Task: estimate the r²SCAN on HSE06 geometries result for a carbon–aluminum defect pair (CO–AlZr) in monoclinic ZrO2 [P2_1/c] (charge +2, spin 1/2, on the O site with 3 Zr at a mean 2.09 Å, about C1 symmetry, nucleus: Zr with 6 O at 2.02 to 2.29 Å and 1 C at 2.63 Å, 2.63 Å from the atom with the most spin) (remark: the isotropic part is numerically unsure by about 3 MHz; the isotropic part lacks core polarization; in a test radical the isotropic part was over 25% off the all-electron value).
Answer: ⁹¹Zr isotropic hyperfine coupling constant 7.00 MHz

Q: What does DFT-HSE06 give for Al on Hf's site next to N on O's site in HfZrO4 [Pc] (polar orthorhombic phase, Hf and Zr in alternate (001) planes, charge -1, spin 1/2, on the O site with 2 Hf and 1 Zr at a mean 2.11 Å, about C1 symmetry, nucleus: Zr with 6 O at 2.01 to 2.34 Å and 1 N at 2.25 Å, 2.25 Å from the atom with the most spin) (remark: this charge is never the stable one; the isotropic part is numerically unsure by about 3 MHz; the isotropic part lacks core polarization)?
A: The ⁹¹Zr isotropic hyperfine coupling constant is 8.93 MHz.